At the SOGGA level, FePtPd6Ni8 (space group Cmmm) (remark: doubtful: it includes the strain energy of another functional's geometry) shows an E_mix (ref. PtPd3Ni4 and FePd3Ni4, both I4/mmm) of 2.711 meV per atom.
According to MACE-MPA-0 (machine-learned potential), LaAu2ZnGa (space group F222) has a modulus of rigidity (Hill average) of 12.96 GPa, a Young's modulus (Voigt–Reuss–Hill average) of 36.88 GPa, a ν_H of 0.423, a polycrystalline P-wave velocity of 3.070 km/s, a transverse wave speed c_T in a polycrystalline solid of 1.120 km/s and a Debye temperature Θ_D from the average sound velocity of 136.2 K.
At the GGA-PBEsol level, a (0001) film of Pd3Ni (about 9 Å thick, with Pt for the outermost Pd) shows a work function Φ of 5.65 eV.
According to N12-SX, Ca2Cu2PAs (space group P-6m2) has a calculated direct band gap of 1.237 eV.